According to HSE, a Si-site vacancy close to the SiO2/4H-SiC interface, model 4 with SiO2 on both polar faces (1.3 Å into the 4H-SiC from interface 2, the C face, (000-1), of 4H-SiC against SiO2, at a site bonded to 4 C) (remark: one site in one model; one charge is only metastable; this method missed its lab check) has an ε(-3/-4) − E_VBM, 4H-SiC of 4.47 eV, an EC − ε(-3/-4) of 4H-SiC of -1.33 eV, a -3/-4 CTL referenced to the VBM of amorphous SiO2 of 6.97 eV and an energy from the -3/-4 transition level up to the amorphous SiO2 CBM of 0.51 eV.